r²SCAN predicts that KSr2AtO6 (R-3, No. 148) has a nearest neighbours (At–O) of 1.99 Å, a nearest neighbours (Sr–O) of 2.49 Å and a nearest neighbours (K–O) of 2.60 Å.
r²SCAN gives La8Mg2In (C2/m, No. 12) a plasma frequency of 2.27 eV, a rms Fermi velocity of 2.53 ×10⁵ m/s, a resistivity times mean free path of 26.0 ×10⁻¹⁶ Ω m², a lowest plasma frequency of 1.98 eV, a highest plasma frequency of 2.50 eV and a resistivity times mean free path along best axis of 21.9 ×10⁻¹⁶ Ω m².